First-principles data

bare Cu(111), reaction Ru(EtCp)2 → C14H17Ru* + H* (by C-H scission; Ru(EtCp)2 = bis(ethylcyclopentadienyl)ruthenium) at a full inhibitor layer of 2,2,6,6-tetramethyl-3,5-heptanedione (enol) (bound by Hthd → C11H19O2* + ½ H2; 1.3 per nm²), less one molecule per cell,, 1.48 nm² cell
functional: r2SCAN+rVV10
remark: an unconfirmed saddle; the inhibitors move aside, over an unknown barrier
Bader net atomic charge of the reacting Cu at the saddle point: 0.17 e
Bader net atomic charge of the reacting C at the saddle point: -0.34 e
Bader net atomic charge of the reacting H at the saddle point: -0.14 e